Computed values

r2SCAN run on the asymmetric 61.9° grain boundary (1 -5 5)/(-7 -1 1) (Σ17) in bcc Mo finished: area-normalized excess volume = 0.24 Å, shortest Mo–Mo interatomic distance = 2.39 Å
r2SCAN run on asymmetric 46.8° grain boundary (1 -12 8)/(14 -3 2) (Σ19) in fcc Cu finished: area-normalized excess volume = 0.17 Å, shortest Cu–Cu interatomic distance = 2.30 Å
r2SCAN run on asymmetric 48.6° grain boundary (2 -5 0)/(-14 -1 8) (Σ87) in CsCl-type RuAl finished: area-normalized excess volume = 0.33 Å, shortest Al–Al interatomic distance = 2.48 Å, shortest Al–Ru interatomic distance = 2.29 Å, shortest Ru–Ru interatomic distance = 2.38 Å